Simulation summary

vdW-DF-cx gives an iron-for-lead substitution (3-fold site) in trilead tetraoxide (Pb₃O₄) (P4₂/mbc, no. 135) (1/12 substitution) (remark: doubtful: the moment doesn't fit the electron count, so bands are partly filled on this k-mesh) a net spin moment of the cell of 4.135 μB and a largest spin moment on one atom of 3.484 μB.
DFT (r2SCAN) predicts that a rhodium-for-ruthenium substitution in B2 ruthenium monoaluminide (Pm3̄m, no. 221) (1/16 substitution) has a lattice constant a of 2.982 Å, a mean distance from the doped site to its 8 nearest neighbours of 2.590 Å and a change in volume per atom of -0.049 %.
DFT (PBEsol) gives the (1 0 0) face of LaRh₂Si₂ (I4/mmm, no. 139) (film thickness 8.2 Å) a work function of 4.12 eV.
DFT (r2SCAN) gives the (1 1 0) face of Zr₄AuIn₃ (P4/mmm, no. 123) (film thickness 4.4 Å) a calculated band gap of 0.00 eV.
TM predicts that MnFeSn₄ (I422, no. 97) (remark: doubtful: it includes the strain energy of another functional's geometry) has a formation energy of -0.18 eV/atom.
MEAM (force field) gives MnFe₇ (I4/mmm, no. 139) a volume of 11.8 Å³/atom.
DFT (r2SCAN) predicts that a neutral vacancy on the zirconium sublattice (14-fold site) in Zr₄O (Pm3̄m, no. 221) (40-atom simulation cell, O-rich chemical potentials) has a formation energy of 1.00 eV.
PET-OMat-S (machine-learned potential) gives ScHfNi (Pnma, no. 62) a volume of 18.7 Å³/atom.
DFT (r2SCAN) predicts that a beryllium-for-silicon substitution in beta-cristobalite silicon(IV) oxide (I4̄2d, no. 122) (1/16 substitution) has a net spin moment of the cell of 2 μB and a largest spin moment on one atom of 0.382 μB.
DFT (PBEsol) predicts that the (1 0 0) face of In₈Al (I4/mmm, no. 139) (film thickness 10.1 Å) (remark: doubtful) has a density of states within about 0.2 eV of the Fermi level of 0.482 states/eV per atom.
hybrid DFT (HSE06) predicts that a neutral vacancy on the aluminum sublattice (site 3 of 3) in RuCo₂Ni₃Al₆ (I4mm, no. 107) (supercell size: 24 atoms, reference: pure elements) (remark: doubtful: it includes the strain energy of another functional's geometry) has a formation energy of 3.71 eV.
DFT (r2SCAN) gives InNiSn (F-43m) a lattice constant a of 6.168 Å.
hybrid DFT (HSE06) predicts that a neutral tin-on-bromine antisite defect (next to 2 Sn) in potassium tin tribromide (KSnBr₃) (Cmcm, no. 63) (cell size N_atoms = 30) has a calculated widest gap near the Fermi level of 0.649 eV, a calculated gap between filled and empty levels of 0.566 eV, a net spin moment of the cell of 1 μB and a largest spin moment on one atom of 0.216 μB.
r2SCAN+SOC predicts that Al substituting for Cu in B2 PdCu (Pm-3m) (1 in 16) has a substitution energy of -2.75 eV.
SevenNet-l3i5+D3(BJ) (machine-learned potential) predicts that Sb₂TeSe₄ (C2/m, no. 12) (remark: doubtful: the cell and its end members may not have kept one structure) has an energy of mixing from Sb2Te5 and Sb2Se5 in the C2/m structure of -53.95 meV/atom.
r2SCAN+rVV10 predicts that a neutral vacancy on the cobalt sublattice in Rh₇Co₂ (P3̄1m, no. 162) (cell size N_atoms = 27) (remark: not the ground state) has a density of states within about 0.4 eV of the Fermi level of 1.268 states/eV per atom, a spin polarisation near the Fermi level of -5.25 %, a net spin moment of the cell of 20.97 μB and a largest spin moment on one atom of 2.277 μB.
DFT (r2SCAN) predicts that a lead-for-indium substitution in ScInMnSe₃ (Cmcm, no. 63) (1/6 substitution) (remark: not the ground state) has a substitution energy of 0.35 eV.
HSE12s gives Pd₄AgO₈ (C2/m, no. 12) a calculated band gap of 0.00 eV.
hybrid DFT (HSE06) predicts that Ca₄MgCdP₂As₂ (Cm, no. 8) has a mean electron effective mass of 0.36 m_e.
DFT (PBEsol) predicts that an antimony-for-rhodium substitution in Ca₃CoRhO₆ (R3̄c, no. 167) (1/4 substitution) (remark: doubtful: the run may have ended in a false, metastable or unconverged electronic or spin state) has a density of states within about 0.4 eV of the Fermi level of 0.366 states/eV per atom and a spin polarisation near the Fermi level of -83.03 %.
MS1 predicts that a palladium-for-indium substitution in Nb₃In (Pm3̄n, no. 223) (1/8 substitution) (remark: doubtful: it includes the strain energy of another functional's geometry) has a substitution energy of -0.59 eV.
hybrid DFT (HSE06) predicts that a fluorine-for-oxygen substitution in La₉Al₃O₂ (P3̄m1, no. 164) (1/4 substitution) has a substitution energy of 0.89 eV.
r2SCAN+rVV10 predicts that a neutral vacancy on the oxygen sublattice (4-fold site) in TiBi₂FeO₆ (R3, no. 146) (cell size N_atoms = 30) has a calculated widest gap near the Fermi level of 0.423 eV and a calculated gap between filled and empty levels of 0.423 eV.
DFT (r2SCAN) predicts that the (1 1 0) face of V₃Mo (Fm3̄m, no. 225) (film thickness 8.5 Å) has a mean distance to the nearest neighbour of 2.512 Å, a distance between the film's outermost nuclei of 6.253 Å and a shortest distance between two atoms of 2.474 Å.
PET-MAD-S 1.6 (machine-learned potential) gives La₄PtAu₃Ge₈ (Cm, no. 8) a transverse speed of sound in a polycrystal of 1.655 km/s and an elastic Debye temperature of 198.2 K.
DFT (PBEsol) predicts that Si substituting for Al (site 2 of 7) in MoAl4 (P1) (1 in 24) (remark: doubtful: it relaxed to a cell whose proportions differ from the given one's by over 8%) has a substitution energy of -0.15 eV.
DFT (PBEsol) predicts that TaMo2W6 (Imm2) has a volume of 15.8 Å³/atom.
TM predicts that La₉In₃O₂ (P3̄m1, no. 164) has a density of states within about 0.4 eV of the Fermi level of 0.966 states/eV per atom.
hybrid DFT (HSE06) gives VPd₅Cu₄ (P4/mmm, no. 123) a net magnetic moment of 0.27 μB/atom.
MACE-MPA-0 (machine-learned potential) gives TiV5 (Cmmm) (remark: without LO-TO splitting) a highest zone-center phonon frequency of 243 cm-1.
PET-OMat-S (machine-learned potential) predicts that the (112̄0) face of MgHgZn₂S₄ (R3m, no. 160) (film thickness 5.9 Å) has a surface energy of 0.34 J/m2.
DFT (PBEsol) predicts that the (1 0 0) face of CsCuF₃ (I4/mcm, no. 140) (film thickness 6.5 Å) (remark: doubtful) has a density of states within about 0.2 eV of the Fermi level of 0.217 states/eV per atom.